1. HfZrPd₂Cu₂In₂ [P4̄m2]: r²SCAN reflection dip wavelength λ_dip 480 nm, reflectance at the dip 37 %
2. KTlIn₂Te₄ [I422]: r²SCAN with spin–orbit coupling spin splitting of the valence band 0.00 meV, magnitude of the conduction-band spin splitting 110 meV
3. PtInGa [P6̄2m]: r²SCAN reflection dip wavelength λ_dip 440 nm, reflectance at the dip 52 %
4. HfZr6Zn5 [Immm]: r²SCAN Hf 5d electron count per atom (filled states) 3.3, band center ε_5d − EF of occupied Hf states -1.35 eV, Zr 4d electron count per atom (filled states) 3.4, band center ε_4d − EF of occupied Zr states -1.50 eV, Zn 3d electron count per atom (filled states) 9.9, band center ε_3d − EF of occupied Zn states -7.10 eV